First-principles data

| formula | system | method | remark | result |
|---|---|---|---|---|
| I⁻ binding to [Cu(H2O)4]⁺ in water (giving [CuI(H2O)3] + H2O) | - | LC-ωPBE-D3(BJ)/SMD//B3LYP-D4 with no outer waters | the same calculation in ωB97M-V/SMD missed its lab check; the method's mean absolute error on like measurements is 8.8 log units | base-10 logarithm of the binding constant K at 25 °C 10.1 |
| Si | substitutional As impurity complexed with an interstitial C atom, charge 0, spin 1/2, about Cs symmetry, nucleus: Si with 4 Si at 2.32 to 2.36 Å, 3.32 Å from the atom with the most spin, mean of 2 alike | DFT-HSE06 | sensitive to the k-mesh; the isotropic part lacks core polarization | smallest-magnitude principal value of the ²⁹Si hyperfine tensor -23.7 MHz; middle principal silicon-29 HFC value by magnitude -24.3 MHz; largest-magnitude principal component of A(²⁹Si) -37.8 MHz |